Crystal	Symmetry	Case	Functional	Remark	Result
a-Si₃N₄ with an areal density of 4.3 per nm² for NH₂ and 4.3 per nm² for NH	-	Mo(C6H6)2 adsorbed, 1.16 nm² cell	rev-vdW-DF2//r²SCAN+rVV10	not checked against measurements; a structure isn't fully relaxed; one patch of a glass that a learned potential made; the slab has a lower form	molecular adsorption energy (negative if bound) -0.71 eV
bare (100) face of TiN	-	reaction [C6H6N]* + MoOF4 → F* + [C6H6N]MoOF3* at a full inhibitor layer of aniline (bound by aniline → C6H6N* + ½ H2; 4.5 per nm²), 1.78 nm² cell	rev-vdW-DF2//r²SCAN+rVV10	not checked against measurements; from a constrained structure, not a true saddle; the top may be a constrained point on the way into the layer	transition-state energy (relative to the separated reactants) 0.95 eV
Si2N2O	Cmc21	F on O's site next to F on O's site, charge 0	r²SCAN	such values missed their lab check	initial-state N 1s binding-energy shift from the perfect crystal (one atom 3.1 Å from the defect's centre, the higher in value of 2 sorts there) 0.44 eV; initial-state N 1s binding-energy shift from the perfect crystal (one atom 4.4 Å from the defect's centre) 0.40 eV; initial-state N 1s binding-energy shift from the perfect crystal (one atom 4.6 Å from the defect's centre) 0.48 eV; initial-state O 1s binding-energy shift from the perfect crystal (one atom 4.7 Å from the defect's centre) -0.29 eV
Ru₃Sn₇	Im3̄m, No. 229	r2SCAN structure	r²SCAN + SOC + Boltzmann transport with a constant mean free path	not checked against measurements	transverse orbital magnetoresistance Δρ/ρ (averaged over three axes, with field times mean free path at 100 T nm) 4.2 %; transverse orbital magnetoresistance Δρ/ρ (averaged over three axes, with field times mean free path at 1000 T nm) 110 %; longitudinal orbital magnetoresistance Δρ/ρ (averaged over three axes, with field times mean free path at 100 T nm) 2.5 %; longitudinal orbital magnetoresistance Δρ/ρ (averaged over three axes, with field times mean free path at 1000 T nm) 36 %